Simulation summary

Task: estimate the PBE0 result for the (O$_{\mathrm{i}}$ + V$_{\mathrm{Si}}$) complex in β-Si$_3$N$_4$ (remark: v_Si–O_i(-2) can rearrange into a lower defect; v_Si–O_i can rearrange into a lower defect).
Answer: transition level ε(2-/3-) measured from the VBM 3.45 eV

Q: What does r2SCAN+U give for the (101) face of tetragonal strontium nickel tungsten oxide Sr$_2$NiWO$_6$ (I4/m) (terminated by half a layer of Ni, with O beneath)?
A: The unoccupied surface-state depth (E$_c$ − E$_{ss}$) is 1.08 eV and the direction-averaged surface stress (tensile positive) is -1.5 N/m.

Task: estimate the r2SCAN result for the (110) face of orthorhombic NiPd$_4$Al intermetallic (Cmmm) (terminated by half a layer of Pd, with Ni beneath and, on the other side, terminated by half a layer of Pd, with Pd and Al beneath).
Answer: averaged surface energy E$_{surf}$ 1.88 J/m2 and directionally averaged mean tensile surface stress f 1.4 N/m

Task: estimate the r2SCAN+U result for the (102) surface of MnFe(BO3)2 (P-1) (ending in O over O and MnFeB2O2, from the bulk band edges).
Answer: CBM depth below vacuum 5.91 eV